Computed values

At the DFT (LDA) level, an aluminum-for-tin substitution in SnCdSb₂ (#160) (substitution level 1/7) shows an electronic density of states near the Fermi level (within about 0.4 eV) of 0.238 states/eV per atom. At the WC level, As substituting for Si in A15 V3Si (Pm-3n) (25% As) (remark: doubtful) shows an electronic density of states near the Fermi level (within about 0.4 eV) of 1.031 states/eV per atom. At the DFT (PBEsol) level, a neutral Au vacancy in AuAg7 (Pmm2) (32-atom cell) shows an electronic density of states near the Fermi level (within about 0.4 eV) of 0.273 states/eV per atom. At the DFT (PBE) level, a copper-for-nickel substitution (next to 7 Fe and 5 Ni) in FeNi (#69) (25% Cu doping) shows an electronic density of states near the Fermi level (within about 0.4 eV) of 0.846 states/eV per atom, a DOS spin polarization near E_F of -37.04 %, a net μ_spin per cell of 11.89 Bohr magnetons and a maximum atom-resolved spin moment of 2.615 Bohr magnetons. According to rev-vdW-DF2, neutral antisite tellurium on the molybdenum sublattice in MoTiTe₄ (#187) (24-atom supercell) has an electronic density of states near the Fermi level (within about 0.4 eV) of 0.659 states/eV per atom. According to SCAN, a tungsten-for-tin substitution in ReSnS₃Se (#156) (substitution level 1/4) has an electronic density of states near the Fermi level (within about 0.4 eV) of 0.366 states/eV per atom. According to DFT (r2SCAN), a neutral N vacancy in TiNbCN (P4/mmm) (32-atom cell) has an electronic density of states near the Fermi level (within about 0.4 eV) of 0.388 states/eV per atom. At the r2SCAN+rVV10 level, an iodine-for-tellurium substitution (site 3 of 4) in V₃WS₄Te₄ (#156) (25% I doping) shows an electronic density of states near the Fermi level (within about 0.4 eV) of 0.296 states/eV per atom, a DOS spin polarization near E_F of 3.22 %, a net μ_spin per cell of 2.149 Bohr magnetons and a maximum atom-resolved spin moment of 1.282 Bohr magnetons. At the vdW-DF-C09 level, a neutral hydrogen interstitial defect in Ti₃TaSi₄ (#47) (32-atom supercell) shows an electronic density of states near the Fermi level (within about 0.4 eV) of 0.549 states/eV per atom. At the DFT (PBEsol) level, Ni₄La₂SiGe₃ (#38) (remark: doubtful) shows an electronic density of states near the Fermi level (within about 0.4 eV) of 0.738 states/eV per atom. According to SCAN, GaIn₂As₂Sb (#156) has an electronic density of states near the Fermi level (within about 0.4 eV) of 0.083 states/eV per atom. At the DFT (r2SCAN) level, neutral antisite gallium on the platinum sublattice in B20 GaPt (32-atom supercell) shows an electronic density of states near the Fermi level (within about 0.4 eV) of 0.188 states/eV per atom. At the PW91 level, a scandium-for-hafnium substitution (next to 4 Al, 6 Hf and 2 Zr) in AlZrHf₂ (#25) (substitution level 1/16) shows an electronic density of states near the Fermi level (within about 0.4 eV) of 0.968 states/eV per atom. At the DFT (PBE) level, a neutral vacant titanium site (site 2 of 2) in NbTaTi₂C₄ (#10) (32-atom supercell) shows an electronic density of states near the Fermi level (within about 0.4 eV) of 0.273 states/eV per atom. At the DFT (LDA) level, Zr6CN5 (P-3m1) shows an electronic density of states near the Fermi level (within about 0.4 eV) of 0.307 states/eV per atom. According to DFT (PBE), neutral antisite iron on the silicon sublattice in CoFeLa₂Si₂ (#115) (24-atom supercell) has an electronic density of states near the Fermi level (within about 0.4 eV) of 0.780 states/eV per atom, a DOS spin polarization near E_F of -1.83 %, a net μ_spin per cell of 3.182 Bohr magnetons and a maximum atom-resolved spin moment of 2.362 Bohr magnetons. At the rev-vdW-DF2 level, TiNb₂C₃ (#164) shows an electronic density of states near the Fermi level (within about 0.4 eV) of 0.339 states/eV per atom. According to DFT (PBE), a neutral vacant carbon site (site 3 of 3) in WZr₄C₅ (#166) (30-atom supercell) has an electronic density of states near the Fermi level (within about 0.4 eV) of 0.216 states/eV per atom. According to DFT (PBE), a boron-for-carbon substitution (site 4 of 6) in WSi₂C₃ (#156) (substitution level 1/24) has an electronic density of states near the Fermi level (within about 0.4 eV) of 0.283 states/eV per atom. According to DFT (PBEsol), a tungsten-for-vanadium substitution in rutile VO₂ (substitution level 1/8) has an electronic density of states near the Fermi level (within about 0.4 eV) of 0.496 states/eV per atom, a DOS spin polarization near E_F of 66.61 %, a net μ_spin per cell of 8.865 Bohr magnetons and a maximum atom-resolved spin moment of 1.258 Bohr magnetons. At the DFT (PBE) level, fcc Zr shows an electronic density of states near the Fermi level (within about 0.4 eV) of 1.501 states/eV per atom, a direction-averaged Drude plasma frequency of 6.547 eV and an orientation-averaged ρλ product of 5.916 10⁻¹⁶ Ω m². According to rSCAN, a neutral boron interstitial defect in NbC (#139) (32-atom supercell at +1.6% (001) epitaxial strain) has an electronic density of states near the Fermi level (within about 0.4 eV) of 0.340 states/eV per atom. At the DFT (LDA) level, Hf₂Se₃Te (#156) shows an electronic density of states near the Fermi level (within about 0.4 eV) of 0.177 states/eV per atom. At the DFT (PBEsol) level, a carbon-for-nitrogen substitution (next to 3 Hf and 3 Zr) in ZrHfN₂ (#12) (25% C doping) shows an electronic density of states near the Fermi level (within about 0.4 eV) of 0.280 states/eV per atom. At the DFT (r2SCAN) level, MoWMn2Co4P4 (Pm) shows an electronic density of states near the Fermi level (within about 0.4 eV) of 0.475 states/eV per atom, a DOS spin polarization near E_F of -2.38 % and a maximum atom-resolved spin moment of 3.238 Bohr magnetons. According to DFT (PBE), a neutral Sr vacancy in beta-SrSi2 (I41/amd) (30-atom cell) has an electronic density of states near the Fermi level (within about 0.4 eV) of 0.368 states/eV per atom. According to RPBE, a cadmium-for-lead substitution in Pb₃La₅ (#193) (16.7% Cd doping) has an electronic density of states near the Fermi level (within about 0.4 eV) of 1.230 states/eV per atom. At the rSCAN level, Al₆Cu₃IrRu₄ (#38) shows an electronic density of states near the Fermi level (within about 0.4 eV) of 0.456 states/eV per atom. According to SCAN, MoNbSe₄ (#187) has an electronic density of states near the Fermi level (within about 0.4 eV) of 0.383 states/eV per atom. According to DFT (LDA), a tin-for-antimony substitution in La₃Si₃Sb (#187) (substitution level 1/4) has an electronic density of states near the Fermi level (within about 0.4 eV) of 0.526 states/eV per atom. At the DFT (PBE) level, a bromine-for-tellurium substitution (site 1 of 2) in a sheet of WTe₂ (12.5% Br doping) shows an electronic density of states near the Fermi level (within about 0.4 eV) of 0.215 states/eV per atom. According to AM05, AlFeLuO₄ (#8) (remark: doubtful) has an electronic density of states near the Fermi level (within about 0.4 eV) of 0.388 states/eV per atom and a DOS spin polarization near E_F of -99.77 %.